Calculations on the Ca_Ga defect in wurtzite GaN (charge -1, atom: N with 3 Ga at 1.88 to 1.89 Å and 1 Ca at 2.22 Å, 2.2 Å from the defect) with HSE06 ΔSCF on r2SCAN geometries (remark: such values missed their lab check) yield a N 1s core-electron binding energy shift (ΔCEBE) relative to the pristine lattice of -1.32 eV.
With HSE06 ΔSCF on r2SCAN geometries, we obtain for a nearest-neighbor N_i–H_i pair in monoclinic HfO2 (charge +2, atom: N with 1 H at 1.03 Å, 2 O at 1.44 to 1.45 Å and 3 Hf at 2.45 to 2.93 Å, part of the defect) (remark: such values missed their lab check) a N 1s core-level binding energy shift relative to substitutional N on the O site in charge state -1 of 7.97 eV.
Calculations on an N atom (in C16H41HfN4; bonded to 2 C and Hf; N-C 1.45 to 1.46 Å, N-Hf 2.08 Å; one of 2 alike) of reacted Hf(NEt2)4 (turned into C16H41HfN4 (with H from the slab, on O)) on amorphous SiO2 with 4.1 OH per nm² (coverage 0.34 per nm²) with PBEsol ΔSCF on r2SCAN+rVV10 geometries (remark: not checked against measurements; one small patch, and a learned potential made the glass; the surface is metastable, as it has a lower form; other products may be lower) yield a core-level N 1s binding-energy shift (relative to N bonded to 2 C and Hf in gaseous Hf(NEt2)4) of -0.13 eV.
With PBEsol ΔSCF on r2SCAN+rVV10 geometries, we obtain for an N atom (bonded to C and W, and to Al of the surface) of intact adsorbed W(NtBu)2(NMe2)2 on bare α-Al2O3(0001) (coverage 0.73 per nm²) (remark: not checked against measurements) a core-level N 1s binding-energy shift (relative to N bonded to C and W in gaseous W(NtBu)2(NMe2)2) of 0.74 eV.